DFT results

Compound & Symmetry & Theory & Calculated band gap [eV] \\
\hline
BiSnSbTe₄ & R3m, no. 160 & optPBE-vdW & 0.39 \\